Computed values

We ran RPBE at r2SCAN's lattice on the S_{O}–B_{Si} pair in alpha-quartz silica (charge -1, C1 symmetry, local vibrational mode: the highest of 2, in a phonon gap) (remark: its lab check passed, but had no case like this) and found that its harm. freq. is 905 cm-1.
When the O_{i}–Li_{i} pair in silicon (charge +1, Cs symmetry, local vibrational mode: the 2nd highest of 4) is calculated with RPBE at r2SCAN's lattice, the harmonic wavenumber for a supercell of 64 lattice sites with single-k-point sampling is 580 cm-1.
We ran RPBE at r2SCAN's lattice on the H_{i}–S_{O} pair in monoclinic hafnium oxide (charge -1, at a 3-fold site of O, C1 symmetry, local vibrational mode: the 3rd highest of 3) and found that its harm. freq. is 907 cm-1.
When the N_{i}–C_{i} pair in 4H-silicon carbide (4H polytype, charge -1, C1 symmetry, local vibrational mode: the 3rd highest of 7) is calculated with RPBE at r2SCAN's lattice, the harm. freq. is 1069 cm-1.
We ran r2SCAN+rVV10 on a gain peak (mostly the O-H stretch of hydrogen-bonded OH bonded to two Al; the 3rd highest in wavenumber of 3 such) in the infrared difference spectrum (after less before, reacting groups only, field normal to the surface, 20 cm-1 line width) of the step O-H* + MoF6 → O-MoF5* + HF on hydroxylated α-Al2O3(0001), with 15.3 bridging OH per nm² (1.4 nm² cell) (remark: such values missed their lab check in r2SCAN+rVV10; the product may have lower forms) and found that its harm. freq. is 3672 cm-1.
We ran HSE06 on interstitial O next to interstitial O in diamond-cubic Ge in Fd-3m (at the measured lattice, charge 0, Cs symmetry, local vibrational mode: the 3rd highest of 4, shared by the defect's O and O) and found that its harmonic wavenumber for a supercell of 64 lattice sites with single-k-point sampling is 549 cm-1.
We ran ωB97X-D3(BJ) on gaseous Nb(O)H (name: hydridooxoniobium) and found that its harmonic vibrational frequency of mode 1 of 3 (ascending order) is 523 cm-1, its harmonic vibrational frequency of mode 2 of 3 (ascending order) is 1065 cm-1 and its harmonic vibrational frequency of mode 3 of 3 (ascending order) is 1754 cm-1.
We ran PBEsol on the band of the in-plane vibration of H bonded to three Ru (the higher in wavenumber of 2 such; one mode per cell) at the reacting site after the step aniline → NHPh* + H* (aniline dissociates at a bond to H) on pristine Ru(0001) (cell area 1.0 nm²) (remark: such values missed their lab check in r2SCAN+rVV10; the product may have lower forms) and found that its harm. freq. is 841 cm-1.
When the H_{i}–v_{W} pair in 2H-tungsten diselenide in P63/mmc, No. 194 (2H polytype, at the measured lattice, charge -1, C2v symmetry, local vibrational mode: the 2nd highest of 3) is calculated with PBEsol (remark: the ground state's spin is unsure; may depend on the cell's size and k-points), the harm. freq. is 1219 cm-1.
We ran r2SCAN+rVV10 on the band of the symmetric N-H stretch of weakly hydrogen-bonded NH2 bonded to Si (the lower in wavenumber of 2 such; 2 modes per cell) at the reacting site after the step N-H* + MoCl5 → N-MoCl4* + HCl on β-Si3N4(0001) functionalized with NH2 at 6.0/nm² and NH at 6.0/nm² (cell area 1.5 nm²) (remark: such values missed their lab check in r2SCAN+rVV10; the product may have lower forms) and found that its ω_harm (intensity-weighted mean) is 3448 cm-1 and its ν̃_harm with H replaced by ²H is 2500 cm-1.
When gaseous TaHCl (name: chlorohydridotantalum) is calculated with ωB97X-D3(BJ) (remark: a ground state's spin is unsure), the harmonic vibrational frequency of mode 1 of 3 (ascending order) is 334 cm-1, the harmonic vibrational frequency of mode 2 of 3 (ascending order) is 403 cm-1 and the harmonic vibrational frequency of mode 3 of 3 (ascending order) is 1790 cm-1.
When the H_{i}–Y_{Zr} pair in ordered Hf0.5Zr0.5O2 in Pc, No. 7 (polar orthorhombic phase, Hf and Zr in alternate (001) planes, charge -2, C1 symmetry, local vibrational mode: the 3rd highest of 3) is calculated with HSE06 at r2SCAN's lattice, the harmonic wavenumber for a supercell of 96 lattice sites with single-k-point sampling is 1112 cm-1.
When interstitial H next to interstitial N in wurtzite AlN in P63mc (charge -2, Cs symmetry, local vibrational mode: the 2nd highest of 4) is calculated with PBEsol at r2SCAN's lattice, the harmonic wavenumber for a supercell of 72 lattice sites with single-k-point sampling is 1321 cm-1.
When the Ti_{Zr}–C_{O} pair in monoclinic zirconia in P21/c, No. 14 (charge +2, at a 3-fold site of O, C1 symmetry, local vibrational mode: the only one) is calculated with PBEsol at r2SCAN's lattice (remark: its lab check passed, but had no case like this), the harm. freq. is 897 cm-1.